{"formula": "Ti4W2Si3C3", "sg": "C2/c, #15", "xc": "r²SCAN", "ε_1 at 633 nm": 2.3, "Im(ε) at 633 nm": 17}
{"formula": "Sc2NiAs2", "sg": "P63mc, #186", "xc": "r²SCAN", "ε_1 at 633 nm": 6.7, "Im(ε) at 633 nm": 15}
{"formula": "ErSb", "sg": "Pm-3m", "xc": "r²SCAN+rVV10", "ε_1 at 633 nm": 4.1, "Im(ε) at 633 nm": 5.4}
{"formula": "Sc3Ru3Ga2B", "sg": "P-62m", "xc": "r²SCAN", "ε_1 at 633 nm": 2.9, "Im(ε) at 633 nm": 22}
{"formula": "Ni8B2As", "sg": "C2/m, #12", "xc": "r²SCAN", "ε_1 at 633 nm": -6.8, "Im(ε) at 633 nm": 21}
{"formula": "Ta4SiP", "sg": "P4/mcc, #124", "xc": "r²SCAN", "ε_1 at 633 nm": 7.2, "Im(ε) at 633 nm": 22}
{"formula": "Cu6FeO8", "sg": "Fm-3m, #225", "xc": "r²SCAN+U", "ε_1 at 633 nm": 6.6, "Im(ε) at 633 nm": 3.0}
{"formula": "Ca2NiSn3", "sg": "Cm, #8", "xc": "r²SCAN", "ε_1 at 633 nm": -0.63, "Im(ε) at 633 nm": 21}
{"formula": "CaAu2Ga", "sg": "R-3m", "xc": "r²SCAN", "ε_1 at 633 nm": -11, "Im(ε) at 633 nm": 6.8}
{"formula": "Th2BeSiC", "sg": "P21/m, #11", "xc": "r²SCAN", "ε_1 at 633 nm": 1.9, "Im(ε) at 633 nm": 17}
{"formula": "TaMoIrPt", "sg": "Pmmm, #47", "xc": "r²SCAN", "ε_1 at 633 nm": 8.1, "Im(ε) at 633 nm": 33}
{"formula": "Ca2In5Bi5", "sg": "C2/m, #12", "xc": "r²SCAN+rVV10", "ε_1 at 633 nm": -6.9, "Im(ε) at 633 nm": 27}